Computed values

MoNi (P4/mmm), +1.6% isotropic strain within the (001) plane by MACE-MPA-0 (machine-learned potential) -> strain-induced change in total energy 6.660 meV per atom, average in-plane normal stress (+ tensile, − compressive) 4.876 GPa
ordered In₀.₅Ga₀.₅N (R3m), +2.25% (0001) biaxial strain, out-of-plane dimension fixed by PET-OMat-S (machine-learned potential) -> strain-induced change in total energy 13.53 meV per atom, average in-plane normal stress (+ tensile, − compressive) 6.620 GPa
zinc silicon nitride (P3m1), +2.25% shear deformation between [112̄0] and [11̄00] by PET-MAD-S 1.6 (machine-learned potential) -> strain-induced change in total energy 1.738 meV per atom, shear stress component 2.385 GPa
Sc₂TaNbO₈ (P2), [100] axis strained uniaxially by -1.2% by PBEsol -> strain-induced change in total energy 0.880 meV per atom, uniaxial tensile stress (negative in compression) -1.801 GPa
ordered CdS₀.₅Se₀.₅ (P4̄m2), -1.5% isotropic strain within the (001) plane by Stillinger-Weber (force field) -> strain-induced change in total energy 3.995 meV per atom, average in-plane normal stress (+ tensile, − compressive) -1.654 GPa
sulphotsumoite (Bi₃Te₂S), -1.6% isotropic strain within the (0001) plane by PBE+D3(BJ) -> strain-induced change in total energy 3.622 meV per atom, average in-plane normal stress (+ tensile, − compressive) -1.181 GPa
YSc₂N₃ (P3̄m1), -2.4% (0001) biaxial strain, out-of-plane dimension fixed by MACE-MPA-0+D3(BJ) (machine-learned potential) -> strain-induced change in total energy 21.53 meV per atom, average in-plane normal stress (+ tensile, − compressive) -12.31 GPa
In₃GaAsSb₃ (Pmm2), +1.8% shear deformation between [100] and [010] by r2SCAN -> strain-induced change in total energy 0.505 meV per atom, shear stress component 0.286 GPa